Calculated properties

polar orthorhombic (Pca21) ZrO2 with Sc on 12.5% of the cation sites and compensating vacancies on 3.12% of the O sites, (111) epitaxial film, 0% biaxial strain, alloy modeled by one Zr28Sc4O62 SQS, polarization reversal of 32 formula units along the lowest path found without constraints | r2SCAN+rVV10 (remark: the polar phase is strongly distorted) | transition-state cell volume normalised by the number of cation sites: 33.71 Å3 | theoretical band gap (at the transition state): 4.21 eV
magnesium- and titanium-codoped wurtzite Al0.75Sc0.25N, with 8.33% and 8.33% of cation sites occupied, respectively, zero stress, one Al28Sc12Ti4Mg4N48 SQS supercell, coherent switching path through the planar layered-hexagonal structure | r2SCAN+rVV10 | transition-state cell volume normalised by the number of cation sites: 22.11 Å3 | c/a ratio at the saddle point: 1.311 | theoretical band gap (at the transition state): 1.55 eV
calcium- and titanium-codoped wurtzite AlN, with 16.7% and 16.7% of cation sites occupied, respectively, (0001) film, +2% biaxial strain, Al32Ca8Ti8N48 SQS cell, homogeneous polarization switching via the h-BN-like structure | r2SCAN+rVV10 | transition-state cell volume normalised by the number of cation sites: 21.20 Å3 | c/a ratio at the saddle point: 1.344 | theoretical band gap (at the transition state): 0.70 eV
wurtzite Zn0.67Mg0.33O with S on 2.08% of the anion sites, stress-free, one quasi-random Zn32Mg16O47S cell, uniform polarization reversal through the layered hexagonal structure | r2SCAN+rVV10 | transition-state cell volume normalised by the number of cation sites: 22.73 Å3 | c/a ratio at the saddle point: 1.315 | theoretical band gap (at the transition state): 2.07 eV
polar orthorhombic (Pca21) ZrO2 with Zn on 3.12% of the cation sites and compensating vacancies on 1.56% of the O sites, biaxially strained (-2%) (111) film, single Zr31ZnO63 SQS, coherent polarization reversal, O-crossing path through Pbcm (cation planes traversed) | r2SCAN+rVV10 | transition-state cell volume normalised by the number of cation sites: 32.65 Å3 | theoretical band gap (at the transition state): 3.67 eV
polar Pca2₁ phase of ZrO2 with 6.25 cat.% Sn, (001) growth plane, 0% biaxial strain, disorder represented by a single quasi-random Zr30Sn2O64 supercell | r2SCAN+rVV10 | average volume per cation: 33.90 Å3 | average polar distortion amplitude per anion, measured from the fluorite positions: 0.279 Å | mean biaxial stress (tension positive): 0.0 GPa
polar orthorhombic (Pca21) HfO2 with La on 12.5% of the cation sites and compensating vacancies on 3.12% of the O sites, (001) epitaxial film, -2% biaxial strain, alloy modeled by one Hf28La4O62 SQS, polarization reversal of 32 formula units along the lowest path found without constraints | r2SCAN+rVV10 (remark: the polar phase is strongly distorted) | transition-state cell volume normalised by the number of cation sites: 33.92 Å3 | theoretical band gap (at the transition state): 4.25 eV
wurtzite GaN with Ca on 18.8% of the cation sites and compensating vacancies on 6.25% of the N sites, stress-free, one quasi-random Ga39Ca9N45 cell | r2SCAN+rVV10 | average volume per cation: 24.56 Å3 | ratio of the c to the a lattice parameter: 1.610 | mean wurtzite internal parameter u: 0.3891
tetragonal (P42/nmc) ZrO2 with Ca on 6.25% of the cation sites and compensating vacancies on 3.12% of the O sites, clamped to the polar phase's (001) plane at +2% biaxial strain, in its own lowest orientation, one quasi-random Zr30Ca2O62 cell | r2SCAN+rVV10 (remark: the tetragonal cell is distorted, and is tetragonal only on average) | average volume per cation: 35.07 Å3 | mean biaxial stress (tension positive): 9.3 GPa
polar orthorhombic (Pca21) Hf0.5Zr0.5O2 with Ga on 3.12% of the cation sites and P on 3.12% of the cation sites, stress-free, one quasi-random Hf15Zr15GaPO64 cell | r2SCAN+rVV10 | average volume per cation: 33.56 Å3 | average polar distortion amplitude per anion, measured from the fluorite positions: 0.242 Å
layered hexagonal ZnO co-doped with 4.17 cat% Li and 4.17 cat% B, held flat, stress-free, Zn44Li2B2O48 SQS supercell, one configuration | r2SCAN+rVV10 | average volume per cation: 22.08 Å3 | ratio of the c to the a lattice parameter: 1.353
(Mg, Ge)-codoped GaN in the rocksalt structure (16.7% and 16.7% of cation sites, respectively), stress-free, Ga32Mg8Ge8N48 SQS supercell, one configuration | r2SCAN+rVV10 | average volume per cation: 18.76 Å3
polar orthorhombic (Pca21) Hf0.75Zr0.25O2 with Mg on 6.25% of the cation sites and compensating vacancies on 3.12% of the O sites, stress-free, one quasi-random Hf23Zr7Mg2O62 cell | r2SCAN+rVV10 | average volume per cation: 33.23 Å3 | average polar distortion amplitude per anion, measured from the fluorite positions: 0.249 Å
P42/nmc-phase HfO2 with 3.12% Al and 3.12% Y cation substitution, compensated by vacancies on 1.56% of the O sites, stress-free, Hf30AlYO63 SQS supercell, one configuration | r2SCAN+rVV10 (remark: the tetragonal cell is distorted, and is tetragonal only on average) | average volume per cation: 33.27 Å3
Be+Ti co-substituted GaN in the zinc blende structure (cation site fractions: Be 8.33%, Ti 8.33%), stress-free, Ga40Be4Ti4N48 SQS supercell, one configuration | r2SCAN+rVV10 | average volume per cation: 22.15 Å3
(Mg, Ge)-codoped GaN in the rocksalt structure (4.17% and 4.17% of cation sites, respectively), stress-free, Ga44Mg2Ge2N48 SQS supercell, one configuration | r2SCAN+rVV10 | average volume per cation: 18.69 Å3
zinc blende AlN with Sr on 8.33% of the cation sites and Ti on 8.33% of the cation sites, stress-free, one quasi-random Al40Sr4Ti4N48 cell | r2SCAN+rVV10 | average volume per cation: 22.37 Å3
polar Pca2₁ phase of HfO2 with 6.25 cat.% Ce, (001)-oriented film at +1% epitaxial strain, biaxial, one Hf30Ce2O64 special quasirandom structure, uniform switching in which polar layers become spacers and vice versa | r2SCAN+rVV10 | transition-state cell volume normalised by the number of cation sites: 34.13 Å3 | theoretical band gap (at the transition state): 2.66 eV
polar orthorhombic (Pca21) ZrO2 with Ho on 12.5% of the cation sites and compensating vacancies on 3.12% of the O sites, stress-free, Zr28Ho4O62 SQS supercell, one configuration | r2SCAN+rVV10 (remark: a more distorted form of the stress-free polar phase is lower) | average volume per cation: 34.71 Å3 | average polar distortion amplitude per anion, measured from the fluorite positions: 0.245 Å
polar orthorhombic (Pca21) Hf0.5Zr0.5O2 with Ba on 6.25% of the cation sites and compensating vacancies on 3.12% of the O sites, (111) epitaxial film, +2% biaxial strain, alloy modeled by one Hf15Zr15Ba2O62 SQS, polarization reversal of 32 formula units along the lowest path found without constraints | r2SCAN+rVV10 (remark: the polar phase is strongly distorted) | transition-state cell volume normalised by the number of cation sites: 35.03 Å3 | theoretical band gap (at the transition state): 4.18 eV
P42/nmc-phase HfO2 with 3.12% Sr cation substitution, charge-compensated by vacancies on 1.56% of O sites, plus uncompensated vacancies on another 3.12% of O sites, stress-free, Hf31SrO61 SQS supercell, one configuration | r2SCAN+rVV10 (remark: the tetragonal cell is distorted, and is tetragonal only on average) | average volume per cation: 33.11 Å3
polar o-HfO2 co-doped on the cation sublattice with Mg (6.25%) and Mo (6.25%), zero stress, one Hf28Mg2Mo2O64 SQS supercell, best unconstrained minimum-energy path found for switching 32 f.u. | r2SCAN+rVV10 (remark: the saddle is unconfirmed) | transition-state cell volume normalised by the number of cation sites: 33.30 Å3 | theoretical band gap (at the transition state): 2.46 eV
aluminum and vanadium co-doped o-HfO2 (Pbcn), dopant contents 3.12% Al and 3.12% V of cation sites, stress-free, Hf30AlVO64 SQS supercell, one configuration | r2SCAN+rVV10 | average volume per cation: 35.80 Å3
wurtzite ZnO with Cd on 8.33% of the cation sites, (0001) film at +3% biaxial strain, one quasi-random Zn44Cd4O48 cell, uniform polarization reversal through the layered hexagonal structure | r2SCAN+rVV10 | transition-state cell volume normalised by the number of cation sites: 22.66 Å3 | c/a ratio at the saddle point: 1.387 | theoretical band gap (at the transition state): 1.28 eV